First-principles data

TlAuS2 (space group I-42d) | HSE06 with spin-orbit coupling | band gap by HSE06 with spin-orbit coupling 0.12 eV | inversion energy by HSE06 (negative if inverted) -1.09 eV | topological band gap by HSE06 0.12 eV
ordered In1.5Ga0.5O3 (space group R-3) | HSE06 | net moment 0.00 μB/atom
ZrNb6S8 (space group P-6m2) | r²SCAN | density 5.94 g/cm³ | energy above competing phases 98 meV/atom | cohesive energy 5.72 eV/atom | states at Fermi level 0.49 per eV per atom
Ti4Be5Si3 (space group P2/m) | PBEsol | phonon-limited resistivity at 300 K 20.4 μΩ cm